DFT results

compound  space group  system  method  remark  result
the gas-phase dissociative ionization e⁻ + Ti(NH2) → Ti⁺ + NH2 + 2 e⁻  -  -  ωB97M-V//ωB97X-D3(BJ)  not checked against measurements; unsure, as CCSD(T) disagrees  minimum energy thermochemically required for the reaction at 0 K 9.87 eV
an extra Sn atom in hydrogenated amorphous silicon nitride (SiN:H) with 20% H  -  charge +4, Fermi level at mid-gap, mean over cells' lowest sites  HSE06 on r²SCAN geometries  not checked against measurements; the glass is a bond-switching model; the guest binds to a flaw of the glass in some cells  formation energy with μ_Sn set to the energy of an isolated Sn atom 4.20 eV
3C-SiC  -  Cu interstitial defect, optimal growth conditions for doping, Cu at 0 eV on a chemical-potential scale where the pure element is 0  r²SCAN with HSE06 band edges + a hydrogenic model with r²SCAN's band mass  a lower state may be missing; not checked against measurements  E_f(q = 0, EF = E_VBM) 5.30 eV
dimer-reconstructed Si(100)-(2×1) surface with each dimer atom capped by one H  -  etch step F2(g) → F (on a further Si and a further Si) + F (on the site's own Si), with the surface's Si-Si parted (the first reaction of F2 near the Si-Ge dimer bond of (*Ge)2(*GeH)SiH; Ge in place of three of the site's Si neighbours), 1.18 nm^2 surface supercell  r²SCAN+rVV10  this method missed its lab check on barriers; another bond may react more easily; no saddle was found  energy barrier from the start of the reaction path 0.00 eV
Cu monomer on bare InP(110)  -  -  r²SCAN+rVV10  this method missed its lab check on barriers  second-lowest directional hopping barrier for surface diffusion 0.942 eV
gas-phase dissociative ionization e⁻ + SiH3(dmp) → SiH2(dmp)⁺ + H + 2 e⁻  -  dmp: 3-dimethylaminopropyl  CCSD(T)//ωB97X-D3(BJ)  not checked against measurements  minimum energy thermochemically required for the reaction at 0 K 7.97 eV
amorphous-phase Ga2O3  -  O atom (bonded to 3 Ga; 2.94 Å from the defect) at an O vacancy holding one H (charge -1; as H on metal; the missing O was bonded to 3 Ga; nearest metals Ga at 1.5 Å, Ga at 1.7 Å, Ga at 2.2 Å, Ga at 2.9 Å and Ga at 3.4 Å)  LAK on r²SCAN geometries  such values missed their lab check; a learned potential made the glass; metals trap two of the electrons, and in HSE06 such forms are almost never as stable as charge +1; includes a lasting rearrangement of the glass  ¹⁷O C_Q 5.22 MHz
cleavage of the Si–H bond in the Si(OSiH3)3–H cluster model of native silicon oxide by HF2⁻ in aqueous solution  -  explicit solvation by 3 further H2O, 1 mol dm⁻³ etchant, by an associative mechanism  ωB97M-V/C-PCM//B3LYP-D4  this method missed its lab check  maximum Gibbs energy rise from the reactants or any minimum to a later transition state at 25 °C 86.3 kJ/mol; base-10 logarithm of the per-bond Eyring rate in s⁻¹ at 25 °C and an etchant concentration of 1 mol L⁻¹ -2.3
polar o-phase (Pca21) Hf0.5Zr0.5O2 (011) film with 12 layers of metal ions and vacuum on both sides  -  polarization along the c axis, alternating Hf/Zr layers, per 37 Å² surface cell: 3 adsorbed H2O per side, 1 H⁺ moved from the positive to the negative side  one-shot HSE06 on r²SCAN+rVV10 orbitals and geometries  not checked against measurements  surface formation energy (mean of both faces, relative to the crystal and free H2O at 0 K) -0.07 J/m2; E_rel w.r.t. monoclinic P21/c bulk and H2O(g) at 0 K 53.2 meV per cation; energy of the parent bulk crystal relative to the bulk monoclinic (P21/c) phase 66.1 meV per cation
bare W(110)  -  O atom (in C2H5O; bonded to C, and to W of the surface) of reacted Si(OEt)4 (split into C6H15O3Si (on W) and C2H5O (on W)), coverage 0.88 per nm²  PBEsol ΔSCF on r²SCAN+rVV10 geometries  its lab check passed, but had no case like this; other products may be lower  O 1s core-level binding energy relative to EF (calibrated against one experimental peak) 531.25 eV
amorphous Si3N4 with surface densities of 4.3 NH2 and 4.3 NH per nm²  -  reaction N-[C6H12BO2]* + MoO2Cl2 → N-MoOCl2(O[C6H12BO2])* at a full inhibitor layer of pinacolborane (bound by HBpin + H* → BC6H12O2* + H2; 1.7 per nm²), 1.16 nm² surface unit cell, gas-phase pressure of 10 Pa  transition-state theory on rev-vdW-DF2//r²SCAN+rVV10  not checked against measurements; its edge-sharing tetrahedra may be unusually reactive; one patch of a glass that a learned potential made; the product can fall back, so it assumes a further step that takes 1 s; the slab has a lower form; with estimated vibrations  log₁₀ of the net reaction rate per surface site (s⁻¹) at 250 °C, side reactions ignored -10.3; log₁₀ of the net reaction rate per surface site (s⁻¹) at 400 °C, side reactions ignored -11.2; log₁₀ of the net reaction rate per surface site (s⁻¹) at 550 °C, side reactions ignored -11.8
orthorhombic Al2Sr3Si2  Immm  r2SCAN-optimized geometry with lattice parameters a < b < c  LAK + Boltzmann transport with a constant mean free path  the same calculation in r2SCAN missed its lab check; so anisotropic that a polycrystal's value can lie far from the mean; numerically unsure, as it hardly conducts in one direction  295 K Hall concentration (unsigned, from the mean Hall coefficient) 6.05 ×10²² cm⁻³
aqueous-phase Si–H bond breaking induced by HF2⁻ in the Si(GeH3)(SiH3)2–H cluster representing SiGe  -  1 M etchant, +3 explicit H2O, direct reaction, no adduct formed  LC-ωPBE-D3(BJ)/SMD//B3LYP-D4  this method missed its lab check  maximum Gibbs energy rise from the reactants or any minimum to a later transition state at 25 °C 82.5 kJ/mol; base-10 logarithm of the per-bond Eyring rate in s⁻¹ at 25 °C and an etchant concentration of 1 mol L⁻¹ -1.7
solid Nb(acac)(OMe)3Cl  -  molecular crystal, orthorhombic, Pbca, Z = 8  rev-vdW-DF2  -  mean distance between bonded niobium and chlorine atoms 2.478 Å; mean distance between bonded niobium and oxygen atoms 1.975 Å; shortest intermolecular d(O···H) 2.29 Å; shortest intermolecular d(Cl···H) 2.73 Å; shortest intermolecular d(C···H) 2.70 Å; shortest intermolecular d(Nb···C) 4.32 Å
tungsten at the Σ3 (111)[1-10] symmetric tilt grain boundary in fcc rhodium  -  1 solute atom per 0.75 nm²  r²SCAN  only its sign was checked against measurements; the host has moments that may be an artifact  ΔW_sep per solute atom (Rice-Wang), solute at the most stable site of either fracture surface, negative for embrittlement -0.30 eV; change in the Griffith work of interfacial separation due to the solute (most stable site on either fracture surface) -0.06 J/m2
hydroxylated (-111) surface of monoclinic ZrO2, with 4.5 bridging OH groups per nm²  -  reaction O-H* + Ru(tmm)(CO)3 → O-Ru(CO)3(tmm·H)* (Ru(tmm)(CO)3 = tricarbonyl(trimethylenemethane)ruthenium) at a full inhibitor layer of butanethiol (bound by BuSH + OH* → C4H9S* + H2O; 3.0 per nm²), less one molecule per cell,, simulation cell cross-section 1.33 nm²  ωB97M-V//r²SCAN+rVV10  not checked against measurements; an unconfirmed saddle  apparent activation energy relative to the separated reactants 0.58 eV; activation energy from the adsorbed state 1.63 eV; ETS(inhibited) − ETS(uninhibited), each at its best site 0.13 eV
gaseous Hf(NMe2)3  -  name: tris(dimethylamido)hafnium  ωB97M-V//ωB97X-D3(BJ)  -  Hf 5d contribution to the orbital from which the electron is removed in vertical ionisation 53 %; Hf 6s contribution to the orbital from which the electron is removed in vertical ionisation 35 %; contribution from outside the free atoms' occupied shells to the orbital emptied by vertical ionisation 7 %; r.m.s. radius of the orbital that loses an electron on vertical ionisation 1.8 Å
MoCl adsorbed on Si-terminated Mo5Si3(110)  -  -  rev-vdW-DF2  -  Bader charge on the adsorbate (net) -0.01 e; ΔΦ upon adsorption (1 adsorbate per 1.01 nm²) 0.37 eV; harmonic ν_max of the adsorbate 399 cm^-1
electron-impact ion-pair formation from gas-phase SiCl3(NH3) giving SiCl2(NH3)⁺ and Cl⁻  -  -  PBE0-D3(BJ)//ωB97X-D3(BJ)  not checked against measurements  minimum energy thermochemically required for the reaction at 0 K 6.53 eV
layered hexagonal AlN alloyed with Sc (50% of the cation sublattice), flat layers imposed  -  pinned to the wurtzite polymorph's (0001) surface mesh, biaxial in-plane strain of -3%, cation disorder from a single Al24Sc24N48 SQS  r²SCAN+rVV10  not checked against measurements  a lattice parameter 3.283 Å; c-axis lattice constant 4.571 Å
hexagonal La2O3(0001) surface with a hydroxyl density of 10.0 OH/nm²  -  reaction BuSH → SBu* + H* (by S-H scission; BuSH = butanethiol), 1.20 nm² surface unit cell, gas-phase pressure of 10 Pa  transition-state theory on rev-vdW-DF2//r²SCAN+rVV10  this method missed its lab check on sticking probabilities; includes a rearrangement of the surface; no saddle was found; the product can fall back, so it assumes a further step that takes 1 s; the slab has a lower form; the surface has many forms, and lower ones may exist; with estimated vibrations  log₁₀ of the net reaction rate per surface site (s⁻¹) at 150 °C, side reactions ignored -1.2; log₁₀ of the net reaction rate per surface site (s⁻¹) at 250 °C, side reactions ignored -3.5; log₁₀ of the net reaction rate per surface site (s⁻¹) at 350 °C, side reactions ignored -5.1; log₁₀ of the net reaction rate per surface site (s⁻¹) at 450 °C, side reactions ignored -6.2
L12-Al3Sc(111)/S (8.1 nm⁻²)/L12-Al3Sc(111) stack  -  lower layer first, close-packed directions parallel, aligned electrodes  PBEsol + Landauer transport  the same calculation in r2SCAN missed its lab check on sharp joins of pure metals; an idealized interface  RA product 2.13 fΩ m²; ⟨R⟩, average electron reflection probability 53.6 %; conductance per area from the Landauer formula 0.2512 ×10¹⁵ S/m²
Mo at the Σ11 (113)[1-10] symmetric tilt grain boundary in fcc Cu  -  Cu-site substitution, solute areal density 3.14 nm⁻²  r²SCAN + Landauer transport  this method missed its lab check on pure metals' clean boundaries; what a magnetic solute adds depends strongly on the functional; the functionals differ on the solute's moment; may not be converged  spin-up RA product 1.80 fΩ m²; spin-down specific resistance 1.67 fΩ m²
clean monoclinic WO3(001)  -  ordered monolayer of the sulfonic acid C18H38O3S (R-SO3H → RSO3* + H*, R = octadecyl, H* on a surface anion), surface density 3.69 molecules per nm², 2 in each cell  optB88-vdW on rev-vdW-DF2 geometries  this kind of calculation missed its lab check; such changes were mostly too negative  work function shift ΔΦ on coating (vacuum-level step, excluding band bending) 0.00 eV
cubic Mo  Im-3m  atomic F_ads on the (110) face, (5 4 -1) vicinal slab, no reconstruction, steps ∥ [1-11], terraces 11.5 Å across, 1 F/8.1 Å of step, mid-terrace adsorption with 3-fold bonding to terrace Mo  PBEsol  converged only to about 0.04 eV  WF shift vs. the pristine surface -0.02 eV
e + NbO2F → F + NbO2+ + 2e (dissociative ionization, gas phase)  -  -  PBE0-D3(BJ)//ωB97X-D3(BJ)  not checked against measurements  minimum energy thermochemically required for the reaction at 0 K 13.84 eV
low-density a-InGaZnO4 model with ρ = 4.75 g·cm⁻³  -  Zn atom (with a share of the trapped electrons; neighbours O at 1.96, 2.05 and 2.05 Å; nearest metal In at 2.70 Å; 3.64 Å from the defect) at interstitial H (charge -1; as a hydroxyl; nearest metals Zn at 2.5 Å, In at 2.9 Å, Ga at 3.3 Å, Ga at 3.4 Å and Zn at 3.6 Å)  r²SCAN  a learned potential made the glass; it may ionize in a larger cell; metals trap two of the electrons, and in HSE06 such forms are almost never as stable as charge +1  increase in s-electron count within the atomic sphere relative to the same atom without the defect 0.05
polar orthorhombic (Pca21) Hf0.5Zr0.5O2 with Te on 6.25% of the cation sites  -  no applied stress, one SQS realization with cell contents Hf15Zr15Te2O64  HSE06  not checked against measurements  calculated electronic band gap (counting any defect levels) 4.59 eV
gas-phase reaction BiH2(NCO) → BiH + HNCO  -  -  PBE0-D3(BJ)  -  magnitude of the imaginary frequency at the transition state 1330 cm^-1; RTS(Bi-H) for bond breaking 1.908 Å; RTS(Bi-N) for bond breaking 2.332 Å; length of the incipient N-H bond at the first-order saddle point 1.385 Å
gallium zinc oxide (amorphous, 5 Ga per 1 Zn)  -  O atom (bonded to 3 Ga at 1.85 to 1.91 Å), defect-free, melt-quenched sample 2  r²SCAN  such values missed their lab check; a learned potential made the glass  ¹⁷O C_Q 5.96 MHz; quadrupolar asymmetry parameter ηQ 0.44
acid hydrolysis of the Zr–N bond by aqueous H3O⁺ in the Zr(OH)3-NHZr(OH)3 cluster model of an oxidized zirconium nitride surface  -  3 additional explicit water molecules, 1 M etchant, hydrolysis  LC-ωPBE-D3(BJ)/SMD//B3LYP-D4  this method missed its lab check; the change with temperature is unreliable; rough, as its top isn't a saddle; the metal has fewer neighbors than in many solids, so may react far more easily than its film; the metal may hold too few waters; ωB97M-V's barriers on metals are below measured ones; forms with a further bridge, which can be much lower, were left out  base-10 logarithm of the per-bond Eyring rate in s⁻¹ at 80 °C and an etchant concentration of 1 mol L⁻¹ 4.9; base-10 logarithm of the per-bond Eyring rate in s⁻¹ at 160 °C and an etchant concentration of 1 mol L⁻¹ 6.5
clean (0001) surface of ruthenium  -  reaction [C4H9S]* + HfCl4 → Cl* + [C4H9S]HfCl3 at a full inhibitor layer of butanethiol (bound by BuSH → C4H9S* + ½ H2; 5.7 per nm²), 1.57 nm² surface unit cell, gas-phase pressure of 10 Pa  transition-state theory on optB88-vdW//r²SCAN+rVV10  not checked against measurements; from a constrained structure, not a true saddle; the top may be a constrained point on the way into the layer; with estimated vibrations  Ea(from adsorbed state, 250 °C) in the Arrhenius rate law 2.41 eV; log10 k_fwd (k_fwd in s⁻¹, adsorbed reactant) at 250 °C -10.3; log10 of the reaction probability at 250 °C -23.3